compound & space group & case & method & remark & result \\
\hline
La2Pt8NiPd & P-6m2 & - & r2SCAN meta-GGA & - & electronic density of states near the Fermi level (within about 0.4 eV) 0.691 states/eV per atom; G$_{VRH}$ 74.24 GPa; isotropic Young's modulus in the Voigt–Reuss–Hill (VRH) scheme 196.6 GPa; ΔE$_{mix}$ vs. P6/mmm LaPt$_{4}$Ni and P6/mmm LaPt$_{4}$Pd 17.91 meV/atom; ν (Hill average) 0.324; longitudinal wave velocity of the polycrystalline aggregate 4.329 km/s \\
HfZr$_{2}$TaSe$_{8}$ & P2/m, No. 10 & S dopant on a Se site (site 3 of 4), 1 out of 16 & vdW-DF3-opt2 & - & electronic density of states near the Fermi level (within about 0.4 eV) 0.314 states/eV per atom \\
Ti$_{5}$Ge$_{3}$ & P6$_{3}$/mcm, No. 193 & Y dopant on a Ti site (15-fold site), 1 out of 20 & DFT (PBEsol) & - & electronic density of states near the Fermi level (within about 0.4 eV) 0.732 states/eV per atom \\
Ba3Au3In6SiGe2 & Fmm2 & - & SOGGA & - & electronic density of states near the Fermi level (within about 0.4 eV) 0.364 states/eV per atom \\
SrMg6Zn4 & P-6m2 & Al substituting for Mg (12-fold site), 1 in 18 & optPBE-vdW & - & electronic density of states near the Fermi level (within about 0.4 eV) 0.369 states/eV per atom \\
W$_{2}$IrCo & P4/mmm, No. 123 & Cu dopant on a Co site, 1 out of 8 & optB86b-vdW & - & electronic density of states near the Fermi level (within about 0.4 eV) 0.594 states/eV per atom \\
ZrCoSi & Pnma, No. 62 & Ta dopant on a Zr site, 1 out of 8 & DFT (PBEsol) & - & electronic density of states near the Fermi level (within about 0.4 eV) 0.697 states/eV per atom \\
Mg2Si & Pnma & Ag substituting for Mg (12-fold site), 1 in 16 & DFT (PBEsol) & - & electronic density of states near the Fermi level (within about 0.4 eV) 0.256 states/eV per atom \\
NiAs-type AlP & P63/mmc & Sn substituting for Al, 1 in 36 & r²SCAN+D3(BJ) & - & electronic density of states near the Fermi level (within about 0.4 eV) 0.145 states/eV per atom \\
Ba$_{9}$In$_{4}$N & P-1, No. 2 & neutral Ba vacancy (3-fold site), calculated in a cell of 28 atoms & DFT (PBEsol) & - & electronic density of states near the Fermi level (within about 0.4 eV) 1.020 states/eV per atom \\
ScNi$_{4}$Cu & F-43m, No. 216 & neutral Ni vacancy, calculated in a cell of 24 atoms & HSE03 & doubtful: the cells may be in different spin or electronic states, so their differences needn't come from the stated change & electronic density of states near the Fermi level (within about 0.4 eV) 0.332 states/eV per atom \\
MnCoGe & P6$_{3}$/mmc, No. 194 & Mo dopant on a Co site, 1 out of 12 & r2SCAN meta-GGA & doubtful & electronic density of states near the Fermi level (within about 0.4 eV) 0.474 states/eV per atom; electron spin polarization in an energy window around E$_{F}$ -11.55 %; cell spin magnetic moment 50.52 μB; maximum atom-resolved spin moment 3.678 μB \\
Y$_{2}$ZnAl$_{3}$ & Fmmm, No. 69 & neutral Zn vacancy, calculated in a cell of 36 atoms & r2SCAN meta-GGA & - & electronic density of states near the Fermi level (within about 0.4 eV) 0.497 states/eV per atom \\
CaAg$_{8}$Zn$_{4}$ & C2/m, No. 12 & - & optPBE-vdW & - & electronic density of states near the Fermi level (within about 0.4 eV) 0.342 states/eV per atom \\
Ba$_{2}$Pt$_{3}$CuGe$_{4}$ & P-4m2, No. 115 & - & r2SCAN meta-GGA & - & electronic density of states near the Fermi level (within about 0.4 eV) 0.482 states/eV per atom \\
Sr2MgGa3Sn4 & C222 & Bi substituting for Sn (site 1 of 3), 1 in 12 & vdW-DF-cx & - & electronic density of states near the Fermi level (within about 0.4 eV) 0.347 states/eV per atom \\
paramontroseite VO$_{2}$ & - & Na dopant on a vanadium site, 1 out of 8 & r2SCAN meta-GGA & - & electronic density of states near the Fermi level (within about 0.4 eV) 0.169 states/eV per atom; electron spin polarization in an energy window around E$_{F}$ 96.46 %; cell spin magnetic moment 4 μB; maximum atom-resolved spin moment 1.279 μB \\
Sc$_{6}$InAl$_{5}$ & C2/m, No. 12 & Si dopant on an Al site (site 3 of 3), 1 out of 10 & HSE06 hybrid DFT & - & electronic density of states near the Fermi level (within about 0.4 eV) 0.433 states/eV per atom \\
Ti4AuZn & P4/mmm & - & DFT (PBEsol) & - & electronic density of states near the Fermi level (within about 0.4 eV) 0.781 states/eV per atom \\
Si$_{3}$C$_{4}$ & Imm2, No. 44 & B dopant on a C site (site 6 of 8), B doping level: 12.5% & DFT-LDA & - & electronic density of states near the Fermi level (within about 0.4 eV) 0.057 states/eV per atom \\
Ga$_{4}$NP$_{2}$Sb & Pmm2, No. 25 & neutral Sb vacancy, calculated in a cell of 32 atoms & r²SCAN+SOC & - & electronic density of states near the Fermi level (within about 0.4 eV) 0.137 states/eV per atom \\
TiAu2Sn & P4/mmm & neutral Ti-on-Au antisite, 32-atom cell & DFT (PBEsol) & - & electronic density of states near the Fermi level (within about 0.4 eV) 0.729 states/eV per atom \\
Co2Ni2Si3Ge5 & Cm & neutral Ge-on-Si antisite (site 2 of 3), 36-atom cell & r2SCAN meta-GGA & - & electronic density of states near the Fermi level (within about 0.4 eV) 0.263 states/eV per atom \\
Zr$_{3}$Ga$_{5}$ & Cmcm, No. 63 & Na dopant on a Zr site (9-fold site), 1 out of 12 & DFT (PBEsol) & - & electronic density of states near the Fermi level (within about 0.4 eV) 0.406 states/eV per atom \\
RuRh$_{2}$Al$_{3}$ & P4/mmm, No. 123 & neutral Rh on the Ru site, calculated in a cell of 24 atoms & WC & - & electronic density of states near the Fermi level (within about 0.4 eV) 0.243 states/eV per atom \\
Ta$_{3}$NbV$_{2}$C$_{3}$ & Cm, No. 8 & neutral Ta vacancy (site 3 of 3), calculated in a cell of 27 atoms & DFT (PBEsol) & - & electronic density of states near the Fermi level (within about 0.4 eV) 0.555 states/eV per atom \\
MgTi2C & R-3m & N substituting for C, 1 in 7 & DFT (PBEsol) & - & electronic density of states near the Fermi level (within about 0.4 eV) 0.624 states/eV per atom \\
Ca$_{2}$Ir$_{2}$Al$_{3}$ & C2/m, No. 12 & neutral Ca vacancy, calculated in a cell of 28 atoms & HSE06 hybrid DFT & - & electronic density of states near the Fermi level (within about 0.4 eV) 0.386 states/eV per atom \\
Sr$_{2}$Pd$_{3}$CuSb$_{4}$ & P-4m2, No. 115 & - & r2SCAN meta-GGA & - & electronic density of states near the Fermi level (within about 0.4 eV) 0.379 states/eV per atom \\
SrPdZnGe$_{2}$ & I-4m2, No. 119 & In dopant on a Pd site, 1 out of 5 & rVV10 & - & electronic density of states near the Fermi level (within about 0.4 eV) 0.305 states/eV per atom \\
Mo$_{2}$RuAl$_{5}$ & P4/mmm, No. 123 & neutral Al vacancy (next to 8 Al and 4 Mo), calculated in a cell of 32 atoms & HSE12s & - & electronic density of states near the Fermi level (within about 0.4 eV) 0.491 states/eV per atom \\
Zr$_{4}$Cd$_{2}$O & P-1, No. 2 & - & r2SCAN meta-GGA & - & electronic density of states near the Fermi level (within about 0.4 eV) 0.755 states/eV per atom \\